Simulation summary

Formula	Space group	Functional	Average vacancy-set energy [eV]
Rh<sub>4</sub>AlGe<sub>3</sub>	R3	r2SCAN	0.86
Sc<sub>2</sub>Fe<sub>3</sub>Si	P6<sub>3</sub>/mmc	r2SCAN	2.68
Fe<sub>5</sub>Ga<sub>2</sub>Si	C2/m	r2SCAN	0.52
La<sub>4</sub>PbSb<sub>2</sub>	I-42d	r2SCAN+rVV10	1.62
Hf3Ge2	P4/mbm	r2SCAN	2.50
Ni<sub>2</sub>Os	Immm	r2SCAN	1.60
CoOs	Pmma	r2SCAN	2.15
FeZn<sub>2</sub>	Cmcm	r2SCAN	0.79
La2NiAl6Si4	R-3m	r2SCAN	1.44
Ca<sub>3</sub>Zn<sub>4</sub>Si<sub>4</sub>	Immm	r2SCAN	1.37
Fe5Al8	I-43m	r2SCAN	0.21
FePd<sub>7</sub>	Fm-3m	r2SCAN	1.27